MnCo10B3 (No. 225), He interstitial (He_i) / r²SCAN / E_bind (single He interstitial): -2.02 eV / ΔV_rel(He_i): 2.1 Å^3 / He-induced change in net cell magnetic moment (one atom added): -2.17 μB
tribarium silicate (No. 140) / r2SCAN, averaged at 300 K, over all directions / direction-averaged hole mass: 1.37 m₀